Computed values

With HSE06 (partly with r²SCAN force constants) + T-matrix and Boltzmann transport, we obtain for a Ta-for-B substitution (Ta_B) in zinc blende boron nitride (1×10^20 uncharged defects per cm³, each with 2 unpaired electrons) (remark: the same calculation in r2SCAN missed its lab check; leaves out scattering by the defect's spin or reorientation; the force constants are rough) a lattice thermal conductivity at 300 K with defect scattering from the mass difference only of 334 W/mK and a κL (300 K, defect IFC perturbation only) of 321 W/mK.
Calculations on an O atom (neighbours Ga at 1.84 Å (which has 4 O), In at 2.19 Å (6 O), In at 2.28 Å (6 O), Zn at 2.35 Å (5 O); 2.68 Å from the defect) at an O vacancy (charge +2; the missing O was bonded to 2 In and 1 Zn; nearest metals Zn at 2.2 Å, In at 2.3 Å, In at 2.7 Å, Zn at 3.2 Å and In at 3.3 Å) in amorphous phase of In-Ga-Zn-O with 5:1:3 cation stoichiometry (spectrum broadened by 1 eV, photon energies calibrated using the experimental ZnO peak) with r²SCAN with a full core hole (remark: such values missed their lab check; a learned potential made the glass) yield a leading-edge position of the O K-edge XAS at σ_abs = 0.25 Mb of 532.03 eV, a centre of gravity of the oxygen K-edge X-ray absorption spectrum over 528–548 eV of 538.02 eV, an energy of the 1st of 2 peaks in the oxygen K-edge X-ray absorption spectrum of 534.3 eV and an E_peak (O K-edge XAS, 2nd of 2 peaks) of 539.1 eV.
With transition-state theory on PBEsol with r²SCAN+rVV10's prefactor, we obtain for Mo/Mo(110), single adatom at a close-packed step with alternating Mo and Si edge atoms (remark: the same calculation in r2SCAN+rVV10 missed its lab check on barriers; the adatom is metastable, as it's lower once it enters or rearranges the surface; the added element's arrangement is assumed; the prefactor is assumed, and may be tenfold off) a rate constant k(25 °C) per path for descent of the step by the exchange mechanism of 17 s⁻¹, a rate constant k(100 °C) per path for descent of the step by the exchange mechanism of 2900 s⁻¹, a rate constant k(250 °C) per path for descent of the step by the exchange mechanism of 990000 s⁻¹ and a rate constant k(400 °C) per path for descent of the step by the exchange mechanism of 2.5e+07 s⁻¹.
Calculations on a Cd-for-Al substitution (Cd_Al) in wurtzite aluminum nitride (P63mc) (N_defect = 1e20 cm^-3, charge state -1, free-carrier scattering omitted) with HSE06 (partly with r²SCAN force constants) + T-matrix and Boltzmann transport (remark: the same calculation in r2SCAN missed its lab check on dopants that give free carriers; the defect's scattering is probably a little low; from a small supercell, whose images affect the defect strongly) yield an in-plane (⊥ c) lattice thermal conductivity at 300 K of 131 W/mK and a c-axis lattice thermal conductivity κL at 300 K of 132 W/mK.